We ran PBEsol on Ag2CaSnSe4 (I-42m) and found that its formation energy is -0.59 eV/atom.
We ran PET-OMat-S (machine-learned potential) on WCo3Si4 (R3) and found that its formation energy is -0.36 eV/atom.